Calculated properties

* uncovered (111) face of iridium, surface Ir atom (bonded to 9 Ir, and to In of the adsorbate; level with the adsorbate-free surface's top heavy atom) beside intact adsorbed InCl3, 0.98 nm⁻² coverage: r2SCAN ΔSCF on r2SCAN+rVV10 geometries (remark: its lab check passed, but had no case like this; at best metastable, as a reacted form is lower) BE(Ir 4f7/2) relative to the Fermi edge with single-line experimental calibration 60.44 eV, Ir 4f7/2 core-level shift with respect to the substrate line -0.36 eV, Ir 4f7/2 BE shift from the substrate line (initial-state part only) -0.49 eV, final-state relaxation term in BE(Ir 4f7/2) − BE(substrate Ir 4f7/2) 0.13 eV
* bare Re(0001), reaction TiCl4 → TiCl3* + Cl* (dissociative adsorption), 1.05 nm² cell: r2SCAN+rVV10 (remark: other bonds change too; the saddle covers only a later part of the step) TS bond length of the Ti–Cl bond that is cleaved 3.73 Å, lower bound on the imaginary frequency of the transition state 102 cm-1
* gaseous MnCp(CO)2(OH2), name: aquadicarbonyl(cyclopentadienyl)manganese: ωB97M-V//ωB97X-D3(BJ) (remark: not checked against measurements; the double hybrid and the other functionals disagree) adiabatic ionization energy 6.11 eV, adiabatic electron affinity (AEA) with the anion as a loose complex of fragments 1.06 eV
* amorphous In-Zn mixed oxide with a molar In-to-Zn ratio of 1:2, O atom (bonded to 2 In and 2 Zn; to 2 In and 1 Zn without the defect; 3.19 Å from the defect) at an O vacancy (charge +2; the missing O was bonded to 2 In and 2 Zn; nearest metals Zn at 2.2 Å, In at 2.5 Å, In at 2.6 Å, Zn at 2.7 Å and Zn at 3.1 Å): LAK on r2SCAN geometries (remark: such values missed their lab check; a learned potential made the glass; the sign means little, as η is near 1) ¹⁷O quadrupole coupling C_Q (eQV_zz/h) 2.60 MHz
* a Si vacancy near the interface of Al2O3 on 4H-SiC(0001), 3.3 Å into the 4H-SiC from interface 1, the Si face, (0001), of 4H-SiC against Al2O3, at a site bonded to 4 C: HSE06 (remark: one site in one model; the defect moves or rebonds away from this site; this method missed its lab check) spacing of the (q/q−1) and (q+1/q) charge transition levels, U_eff = ε(q/q−1) − ε(q+1/q), at q = +1 0.72 eV, spacing of the (q/q−1) and (q+1/q) charge transition levels, U_eff = ε(q/q−1) − ε(q+1/q), at q = 0 -0.01 eV, spacing of the (q/q−1) and (q+1/q) charge transition levels, U_eff = ε(q/q−1) − ε(q+1/q), at q = -1 0.13 eV
* gallium monoarsenide (GaAs), nearest-neighbor $\mathrm{N_{As}}$–$\mathrm{O_{As}}$ pair, charge +1, Cs symmetry, local vibrational mode: the 2nd highest of 6: HSE06 at r2SCAN's lattice harmonic mode frequency ω (64-site supercell, Brillouin zone sampled at one point) 445 cm-1
* Cr at the bcc Mo Σ3(110) twist grain boundary, Γ = 1/0.84 atoms/nm²: r²SCAN (remark: only its sign was checked against measurements) Rice-Wang strengthening energy per solute atom (positive = strengthening, negative = embrittling), solute in its most stable site on either fracture surface -0.31 eV, work of separation with solute minus that without, per area (solute at the most stable site of either fracture surface) -0.06 J m⁻²
* TiCl$_{4}$* + SiI$_{3}$* → TiCl$_{3}$* + SiClI$_{3}$* step on the (0001) surface of Ti$_{5}$Si$_{3}$ with mixed Si/Ti termination: harmonic transition-state theory on r2SCAN+rVV10//rev-vdW-DF2 (remark: the same calculation in rev-vdW-DF2 missed its lab check on barriers; run without spin, with rev-vdW-DF2's change with spin added; the program warned about an electronic state; close to its periodic image, so may depend on the cell's size; a much lower path may exist; the path's real top is probably higher; only an estimate, as no saddle converged) log10 of the site-normalized forward rate constant in s⁻¹ at unit coverages, 200 °C -13.8, log10 of the site-normalized forward rate constant in s⁻¹ at unit coverages, 300 °C -9.2, log10 of the site-normalized forward rate constant in s⁻¹ at unit coverages, 400 °C -5.9
* hydroxylated α-Al2O3(0001), with 15.3 bridging OH per nm², In atom (bonded to 3 N, and to O of the surface) of intact adsorbed In(NMe2)3, coverage 0.73 per nm²: r2SCAN+rVV10 smallest bonded In–N distance 2.11 Å, maximum bond distance r$_{max}$(In–N) 2.14 Å, length of the In-O bond to the substrate 2.20 Å, height h above the top non-H atom of the adsorbate-free slab 2.2 Å
* amorphous Ga-Zn oxide (Ga:Zn = 1:1), O atom (bonded to 2 Ga and 2 Zn; to 1 Ga and 2 Zn without the defect; 3.30 Å from the defect) at interstitial H (charge -1; as a hydroxyl; nearest metals Zn at 2.2 Å, Zn at 2.3 Å, Ga at 2.4 Å, Ga at 2.5 Å and Zn at 2.6 Å): LAK on r2SCAN geometries (remark: such values missed their lab check; a learned potential made the glass; metals trap two of the electrons; includes a lasting rearrangement of the glass) ¹⁷O quadrupole coupling C_Q (eQV_zz/h) -1.75 MHz
* amorphous InGaZnO$_{4}$ with a surface OH density of 6.9 nm⁻², band of the O-H stretch of hydrogen-bonded OH bonded to Ga and In (one mode per cell) at the reacting site before the step O-H* + O-SiMe2(NMe2)* → (O)2SiMe2* + HNMe2 (earlier: SiMe2(NMe2)2 binds at O-H and loses NMe2 as HNMe2), cell area 1.2 nm²: r2SCAN+rVV10 (remark: such values missed their lab check in r2SCAN+rVV10; one small patch, and a learned potential made the glass) vibrational frequency in the harmonic approximation 2553 cm-1, harmonic wavenumber ν̃ of the deuterated analogue (D instead of H) 1875 cm-1
* amorphous phase of In-Ga-Zn-O with 3:1:2 cation stoichiometry, H on metal at an O vacancy holding two H (charge 0): r²SCAN (remark: such values missed their lab check, which had only other elements; a learned potential made the glass; some sites include a lasting rearrangement of the glass) absolute ²H quadrupole coupling constant C_Q, averaged over 16 sites 0.057 MHz, lower end of the range of ²H C_Q magnitudes at 16 sites 0.024 MHz, ²H nuclear quadrupole coupling constant C_Q (absolute value, maximum over 16 sites) 0.088 MHz, 1σ spread in the magnitude of C_Q(²H) across 16 sites 0.016 MHz, ²H NQCC magnitude abs(C_Q), averaged over the 6 sites where it is bonded to 2 In 0.055 MHz, site-averaged ²H quadrupolar coupling magnitude abs(C_Q) over 3 sites bonded to 1 In and 1 Zn 0.068 MHz
* Si on C's site near the interface of SiO2 on the polar faces of 4H-SiC (model 3), 0.5 Å into the 4H-SiC from interface 2, the C face, (000-1), of 4H-SiC against SiO2, at a site bonded to 4 Si: HISS (remark: one site in one model; includes a wider rearrangement of the stack; not converged with the cell's size; the same calculation in HSE06 missed its lab check) spacing of the (q/q−1) and (q+1/q) charge transition levels, U_eff = ε(q/q−1) − ε(q+1/q), at q = +1 0.65 eV
* amorphous In-Ga-Zn oxide (In:Ga:Zn = 3:2:1), O atom (bonded to 1 In, 1 Ga and 2 Zn; 3.51 Å from the defect) at interstitial H (charge -1; as a hydroxyl; nearest metals Zn at 2.4 Å, Zn at 2.6 Å, Ga at 2.7 Å, In at 2.7 Å and In at 3.0 Å): LAK on r2SCAN geometries (remark: such values missed their lab check; a learned potential made the glass; metals trap two of the electrons, and in HSE06 such forms are almost never as stable as charge +1; includes a lasting rearrangement of the glass) ¹⁷O quadrupole coupling C_Q (eQV_zz/h) -3.53 MHz
* reaction of GeCl$_{3}$F with HF to form GeCl$_{2}$F$_{2}$ and HCl in the gas phase: ωB97M-V//ωB97X-D3(BJ) ratio of the Eckart tunneling-corrected to the uncorrected rate constant for the highest TS at 100 °C 1.1, ratio of the Eckart tunneling-corrected to the uncorrected rate constant for the highest TS at 200 °C 1.1, ratio of the Eckart tunneling-corrected to the uncorrected rate constant for the highest TS at 300 °C 1.1, ratio of the Eckart tunneling-corrected to the uncorrected rate constant for the highest TS at 400 °C 1
* WO$_{3}$ glass, reaction W-O + HCl → W-Cl + H-O of one molecule with one W-O bond, at the bond site of the lowest-energy saddle point identified: PBE0-D3(BJ) on r2SCAN+rVV10 geometries (remark: barely checked against measurements; a learned potential made the glass; its cells are open ones, with large voids; probably about 0.2 eV too low, to judge by coupled cluster on molecules; the search is unsure in glasses with a metal; the molecule may have easier ways to react; the attacked bond doesn't fully break) E$_{a}$ (from the molecule's lowest state next to the bond) 0.38 eV
* a free-standing (101) film of 6 cation layers cut from tetragonal (P42/nmc) ZrO2, indexed on a 3.6 × 3.6 × 5.2 Å cell, 1×2 cell, bare, doped with 1 Si for Zr per 91 Å² cell, dopants in the second cation layer: one-shot HSE06 on r2SCAN+rVV10 orbitals and geometries (remark: the same calculation in r2SCAN+rVV10 missed its lab check) segregation energy, E(Si at this site) − E(Si at slab center) -0.333 eV per Si
* Zn_Hf near the a-HfO$_{2}$/a-InGaZn$_{4}$O$_{7}$ interface, 8-coordinated site (all O) in amorphous HfO$_{2}$, 1.9 Å away from interface 2: HISS (remark: one site in one model; shallow levels aren't counted; includes a wider rearrangement of the stack) lowest-formation-energy charge state with the Fermi level at the valence band edge of amorphous InGaZn$_{4}$O$_{7}$ 0.00 e, stable charge state with the Fermi level at the conduction band minimum of a-InGaZn$_{4}$O$_{7}$ -2 e
* monoclinic zirconium(IV) oxide, nearest-neighbor $\mathrm{Hf_{Zr}}$–$\mathrm{Mg_{Zr}}$ pair, charge 0, atom: O with 1 O at 1.49 Å, 1 Mg at 2.06 Å and 1 Zr at 2.22 Å, 2.1 Å from the defect: r2SCAN ΔSCF (remark: such values missed their lab check) O 1s core-level shift relative to the same site in the perfect crystal 2.16 eV, O 1s core-level shift with respect to the site-averaged pristine bulk value 1.94 eV, initial-state component of the oxygen 1s XPS chemical shift, referenced to the same crystallographic site in the defect-free host 1.87 eV, screening contribution to the O 1s binding-energy shift with respect to the corresponding site in the pristine crystal 0.29 eV
* PtCl₂(CO)₂/PtSi(011) (b < a < c setting, Si-terminated) with 2.5 H/nm² preadsorbed, surface cell area 1.58 nm²: rev-vdW-DF2 (remark: a pose with a barely broken bond is lower; an adsorbed state may be short-lived; it may split as it lands) net charge of the adsorbed species by Bader analysis -1.34 e, adsorption-induced work function change 0.33 eV, highest harmonic vibrational frequency of the adsorbate 2067 cm-1
* ML SnSe (structure type: SnS), at +4% strain along the armchair axis with the other axis held, in a form that is relaxed from a start with the two planes slid opposite ways, and the metals close together between the chalcogens, on the polar form's lattice: LDA (remark: not checked against measurements) relative energy E$_{rel}$ with the polar configuration as reference 261.24 meV per 4-atom cell
* initially bare α-MoO3(010), after replacing 3.1 O per nm² by S, 1.29 nm² surface cell: r2SCAN+rVV10 (remark: the slab may be too thin) shift of the vacuum level from the unmodified surface, relative to the potential deep in the slab -0.61 eV
* the first transition state in the aqueous oxidation of the Si-Ge bond of Si(OH)2-Ge on an edge of a ten-atom cage cut from silicon and capped with H, as on a (100) face, with Si elsewhere (a cluster model of SiGe) by peracetic acid, 3 further explicit waters, etchant at 1 mol/L, multistep oxidation; at this point: Si-O forms and H transfer: ωB97M-V/SMD//B3LYP-D4 Si–Ge(leaving group) Wiberg bond index 0.81, IAO partial charge of the central Si 1.20 e, leaving Ge atom charge (IAO) -0.22 e, WBI of the forming Si–O bond 0.23
* CH$_{3}$CH$_{2}$OH* dissociation to CH$_{3}$CHOH* + H* on PF$_{3}$/Ru(0001) with 2.9 PF$_{3}$ species/nm², surface cell area 1.02 nm²: RPBE//rev-vdW-DF2 (remark: any barrier to entering the layer is left out) transition-state energy referenced to the vapour-phase reactant 0.82 eV
* m-hafnium(IV) oxide, nearest-neighbor $\mathrm{Al_{Hf}}$–$\mathrm{Ta_{Hf}}$ pair, charge +1, spin 1/2, about C1 symmetry, nucleus: O with 3 Hf at 2.03 to 2.16 Å, 2.94 Å from the atom with the most spin: DD-PBE0 on HSE06 geometries (remark: a lower, rearranged state exists) isotropic hyperfine parameter a for ¹⁷O -3.36 MHz, ¹⁷O dipolar hyperfine coupling T (A∥ = a$_{iso}$ + 2T) -4.21 MHz, ¹⁷O NQCC -0.96 MHz, integrated spin magnetization in the atom's Voronoi volume 0.023 electrons
* hafnium zirconate (HfZrO$_{4}$) in Pc, monoclinic, $\mathrm{Rh_{Hf}}$ defect, polar orthorhombic phase, Hf and Zr in alternate (001) planes, charge 0, spin 1/2, about C1 symmetry, nucleus: O with 1 Rh at 2.07 Å, 2 Zr at 2.13 to 2.25 Å and 1 Hf at 2.35 Å, 2.07 Å from the atom with the most spin: DD-PBE0 on HSE06 geometries isotropic hyperfine parameter a for ¹⁷O -25.4 MHz, ¹⁷O dipolar hyperfine coupling T (A∥ = a$_{iso}$ + 2T) -16.2 MHz, ¹⁷O NQCC -4.56 MHz, integrated spin magnetization in the atom's Voronoi volume 0.095 electrons
* W substituting for Mo at the (114)[1-10] symmetric tilt grain boundary in C11b MoSi2, substituting on the most compressed Mo site, one solute atom per 0.81 nm²: r²SCAN (remark: not checked against measurements) ΔE$_{seg}$ from a substitutional site in bulk MoSi$_{2}$ (negative = attractive) 0.02 eV
* third transition state for Ga–Sb bond cleavage in GaCl$_{2}$(H$_{2}$O)-SbH$_{2}$ (GaSb cluster model) by HCl in water, 3 further explicit waters, etchant at 1 mol/L, its parts already together, a path on which the metal first binds the new group; at this point: Ga-Sb breaks: B3LYP-D4/C-PCM (remark: the vibrations don't confirm a saddle) imaginary frequency magnitude 29 cm-1
* otherwise hydrogen-saturated 2×1 silicon (001) surface, band of the antisymmetric deformation of SiH3 bonded to Si (2 modes per cell) at the reacting site after the step Si2H6(g) → SiH3* + SiH3* (at the two atoms of one dimer (bare Si and bare C)), cell area 2.4 nm²: GGA-PBEsol (remark: not checked against measurements; the product may have lower forms; rough, from few k-points) infrared intensity per cell, sum of the two in-plane polarizations 140 km/mol
* initially clean InP(110) after adsorption of 4.1 N atoms per nm², reaction N(g) → N(surface), 1.47 nm² surface cell: HSE06//r2SCAN+rVV10 (remark: r2SCAN+rVV10 missed its lab check on metals; a rebuilt layer, which a real surface needn't reach) integral reaction energy at this coverage, averaged from zero coverage -4.60 eV
* dimerized (100) face of Si$_{0.5}$Ge$_{0.5}$, each dimer carrying OH on its silicon atom and H on its germanium atom, with the OH groups zigzagging from side to side along the row, F atom (bonded to Si of the surface; F-surface Si 1.61 Å; one of 2 alike) of reacted ClF3 (split into Cl (on Si) and 3 × F (on Si)), 0.82 nm⁻² coverage: r2SCAN on r2SCAN+rVV10 geometries (remark: one random arrangement of the alloy; other products may be lower) F Bader charge (ground state) -0.85 e, Bader charge of F with the core hole (hole charge included) -0.07 e, number of electrons gained by the adsorbate on core-hole formation from Bader analysis, which overestimates the charge transfer 0.21, range (max − min) of F 1s shifts over like atoms in the initial-state approximation 0.23 eV
* amorphous phase of In-Ga-Zn-O with 1:4:1 cation stoichiometry, O atom (bonded to 1 In, 2 Ga and 1 Zn; 3.23 Å from the defect) at interstitial H (charge -1; as a hydroxyl; nearest metals Ga at 2.4 Å, In at 2.7 Å, Ga at 3.0 Å, Ga at 3.3 Å and Ga at 3.4 Å): r²SCAN (remark: not checked against measurements; a learned potential made the glass; metals trap two of the electrons, and in HSE06 such forms are almost never as stable as charge +1; includes a lasting rearrangement of the glass; without the cell's charged background, about 0.2 eV higher per unit of positive charge; with the core hole its sign may differ) O 1s BE shift (initial state only) vs. mean O BE of the defect-free film 0.46 eV, initial-state oxygen 1s core-electron binding energy minus that of the same atom without the defect 0.36 eV